DFT results

Mg₃Nb₆O₁₁ in P-3m1, trigonal, gap: G0W0, wavelength: 589, thickness: 500 / r2SCAN with spin-orbit coupling, by independent particles and with the shift to G0W0's gap (remark: rough) / α at 589 nm with spin–orbit interaction: 1.85 per μm